| Formula | Space group | Functional | Remark | Formation enthalpy [eV/atom] |
|---|---|---|---|---|
| YCuTe$_{2}$ | C2/m | SCAN | doubtful: it includes the strain energy of another functional's geometry | -1.0 |
| Ca$_{2}$YO$_{3}$ | P$\bar{3}$m1 | MACE-MPA-0 (machine-learned potential) | - | -3.0 |
| MgLa$_{2}$CoCu | P4/mmm | AM05 | - | 0.2 |
| NbIr2Al6 | Fmmm | PBEsol | - | -0.5 |
| Ni$_{7}$PtSn$_{8}$ | P$\bar{3}$m1 | vdW-DF | - | -0.1 |
| SnSc$_{2}$Se$_{4}$ | R$\bar{3}$m | OFR2 | doubtful: it includes the strain energy of another functional's geometry | -1.4 |
| Hg$_{6}$Cu | R$\bar{3}$m | r2SCAN+SOC | - | 0.1 |
| infinite-layer SrCuO2 | P4/mmm | RPA@r2SCAN | doubtful: it includes the strain energy of another functional's geometry | -1.9 |
| Nb$_{3}$PtS$_{6}$Se$_{2}$ | P3m1 | r2SCAN+rVV10 | - | -1.0 |
| GdCoAl$_{5}$ | P4/mmm | PET-OMat-S (machine-learned potential) | - | -0.5 |
| LaNi2In | Amm2 | MS-PBEl | doubtful: it includes the strain energy of another functional's geometry | -0.3 |
| ZrGeO4 | Cm | PBEsol | - | -2.5 |
| CrMg$_{3}$ | I4/mmm | PBEsol | - | 0.4 |
| Zr$_{3}$Co$_{2}$PdAl$_{3}$ | P$\bar{6}$2m | PBEsol | - | -0.7 |
| Sr$_{2}$V$_{2}$O$_{7}$ (distrontium divanadate) | C2/m | r²SCAN | - | -3.0 |
| Ca$_{2}$Pt$_{2}$In | Immm | PBEsol | - | -0.8 |